Ge6Se5Te (C2/m), +1% uniaxial strain along [010], other dimensions held by r2SCAN → mean distance to the nearest neighbour 2.685 Å, shortest distance from Ge to its first shell of neighbours 2.625 Å, longest distance from Ge to its first shell of neighbours 3.192 Å
LuNi2Si3 (lutetium nickel silicide) (I4/mmm, tetragonal), at the lattice parameters of ScNi2Si3 by r2SCAN → mean distance to the nearest neighbour 2.349 Å, mean distance from the Lu site to its 16 nearest neighbours 2.965 Å
θ-TaN, under +4.5% shear between [1-100] and [11-20] by r2SCAN → mean distance to the nearest neighbour 2.204 Å, shortest distance from Ta to its first shell of neighbours 2.204 Å, longest distance from Ta to its first shell of neighbours 2.248 Å
Fe2Cu4InGa intermetallic (P4/mmm, tetragonal), at the lattice parameters of Fe2Rh4InGa by PBEsol → mean distance to the nearest neighbour 2.591 Å, mean distance from the Cu site to its 13 nearest neighbours 2.753 Å
Na3GaI4 (sodium gallium iodide) (I4/mmm, tetragonal), +3% uniaxial deformation along [110], cell otherwise fixed by HSE06 → mean distance to the nearest neighbour 3.256 Å, shortest distance from Na to its first shell of neighbours 3.214 Å, longest distance from Na to its first shell of neighbours 3.321 Å
AsOF (Cc), +3% biaxial strain in the (100) plane, other dimensions held by HSE06+D3 → mean distance to the nearest neighbour 1.773 Å, shortest distance from F to its first shell of neighbours 1.778 Å, longest distance from F to its first shell of neighbours 1.778 Å
Mo2IrAg2Pt3 (Pmm2), on the lattice of Mo2IrCo2Pt3 by r2SCAN → mean distance to the nearest neighbour 2.694 Å, mean distance from the Ag site to its 12 nearest neighbours 2.722 Å
TiPt2S5Se (Cm, monoclinic), +1.5% uniaxial deformation along [100], cell otherwise fixed by r2SCAN+D3(BJ) → mean distance to the nearest neighbour 2.383 Å, shortest distance from Ti to its first shell of neighbours 2.341 Å, longest distance from Ti to its first shell of neighbours 2.609 Å
TiNi2 intermetallic (Fd-3m, cubic), at the lattice parameters of TiMo2 by PBEsol → mean distance to the nearest neighbour 2.744 Å, mean distance from the Ni site to its 6 nearest neighbours 2.595 Å
HfTiGe2O8 (I-4, tetragonal), +1.6% biaxial (001) strain at constant perpendicular cell length by r2SCAN → mean distance to the nearest neighbour 1.841 Å, shortest distance from Hf to its first shell of neighbours 2.112 Å, longest distance from Hf to its first shell of neighbours 2.271 Å
W3Ir (Pm-3n), on the lattice of V3Ir by r2SCAN → mean distance to the nearest neighbour 2.451 Å, mean distance from the W site to its 14 nearest neighbours 2.767 Å
Ru2Ni4CoCu (C222), on the lattice of Ru2Ir4CoCu by PBEsol → mean distance to the nearest neighbour 2.611 Å, mean distance from the Ni site to its 12 nearest neighbours 2.648 Å
C8H6N2O2Te4 (P-1, triclinic), +2% biaxial (010) strain at constant perpendicular cell length by r2SCAN+D3(BJ) → mean distance to the nearest neighbour 1.363 Å, shortest distance from H to its first shell of neighbours 1.086 Å, longest distance from H to its first shell of neighbours 1.091 Å
AuIn (Pnma), +3.6% uniaxial strain along [100], other dimensions held by r2SCAN → mean distance to the nearest neighbour 2.841 Å, shortest distance from Au to its first shell of neighbours 2.841 Å, longest distance from Au to its first shell of neighbours 2.978 Å
delta′-Ti2N, +2.4% uniaxial deformation along [001], cell otherwise fixed by r2SCAN → mean distance to the nearest neighbour 2.076 Å, shortest distance from N to its first shell of neighbours 2.076 Å, longest distance from N to its first shell of neighbours 2.078 Å
Cr5Ir intermetallic (P4/mmm, tetragonal), at the lattice parameters of Co5Ir by r2SCAN → mean distance to the nearest neighbour 2.471 Å, mean distance from the Cr site to its 12 nearest neighbours 2.528 Å